{"compound": "Ca3Ce2ThP6", "space_group": "C2/m", "method": "r2SCAN+rVV10", "effective mass of electrons at an angle of 5° to the normal of the ab plane [m0]": 17, "electron effective mass at 5° from the a axis [m0]": 35, "electron effective mass along [010] [m0]": 47}
{"compound": "HfWO4", "space_group": "Cmmm", "method": "r2SCAN+U", "zz component of the Hf electric-field-gradient tensor in its principal axis system [×10²¹ V/m²]": 16.6, "EFG asymmetry (Hf)": 0.11, "magnitude of the Hf quadrupole coupling constant [MHz]": 1356, "maximum hafnium nuclear quadrupole resonance (NQR) frequency [MHz]": 290, "zz component of the W electric-field-gradient tensor in its principal axis system [×10²¹ V/m²]": -34.7, "EFG asymmetry (W)": 0.99}
{"compound": "Sc4CoRu2Sn", "space_group": "R-3m", "method": "r²SCAN", "bulk modulus [GPa]": 118}
{"compound": "Rb2Fe2Br7", "space_group": "P1", "method": "r2SCAN+U+rVV10", "average Rb Bader charge [e]": 0.86, "average Fe Bader charge [e]": 1.30, "average Br Bader charge [e]": -0.62}
{"compound": "β-Al2Te3", "space_group": "P2_1/c", "method": "r2SCAN+rVV10 shifted to the HSE06 gap", "589 nm refractive index for polarization 5° off the c-axis": 2.76, "RI at 589 nm (along b)": 2.83, "index of refraction at 589 nm approximately perpendicular to the bc-plane": 2.92}
{"compound": "MnAlP", "space_group": "Pnma", "method": "r²SCAN", "calculated VBM–CBM gap [eV]": 0.00}
{"compound": "Gd3ReO8", "space_group": "P2_1/c", "method": "r²SCAN", "electron effective mass m_n* (density of states) [m0]": 3.4, "conduction band effective density of states N_c at 300 K [cm⁻³]": 1.5e+20, "splitting between the lowest CB and the next like-spin CB [eV]": 0.02, "hole effective mass [m0]": 11, "density-of-states mass m_d* for holes [m0]": 7.6, "valence-band effective DOS at 300 K [cm⁻³]": 5.3e+20}
{"compound": "SrYAuSe2S", "space_group": "Cmcm", "method": "r2SCAN shifted to the HSE06 gap", "calculated blueshift of the absorption onset from the bandgap [eV]": 0.19, "energy at which direct absorption first reaches 10 per micrometre [eV]": 3.16, "direct absorption coefficient at 589 nm [per μm]": 0.28, "ideal solar cell efficiency for a 0.5 μm thick absorber with direct absorption only [%]": 16.3}
{"compound": "K4Ag3Br10", "space_group": "I4/mmm", "method": "r2SCAN+rVV10", "3p orbital population per K atom (occupied states)": 6.0, "centre of gravity of the occupied K 3p states with respect to the Fermi energy [eV]": -12.95, "4d orbital population per Ag atom (occupied states)": 9.6, "centre of gravity of the occupied Ag 4d states with respect to the Fermi energy [eV]": -3.86, "4p orbital population per Br atom (occupied states)": 5.5, "centre of gravity of the occupied Br 4p states with respect to the Fermi energy [eV]": -2.03}
{"compound": "Mg2Zr2Ir3", "space_group": "R-3m", "method": "r²SCAN", "L* (CIELAB colour)": 75, "CIE a*": 3, "CIELAB b*": 9, "C* value in CIELAB color space": 9}
{"compound": "Zr6Ru7Al16", "space_group": "Fm-3m", "method": "r²SCAN", "D(E_F) [per eV per atom]": 0.53}
{"compound": "ErAl2", "space_group": "Fd-3m", "method": "r²SCAN", "remark": "metallic, and in good metals electrons carry most of the heat", "B/G": 1.27, "longitudinal sound velocity v_L [km s⁻¹]": 5.41, "shear sound velocity [km s⁻¹]": 3.35, "average speed of sound [km s⁻¹]": 3.69, "T_D [K]": 408, "κ_ph,min [W m-1 K-1]": 0.93}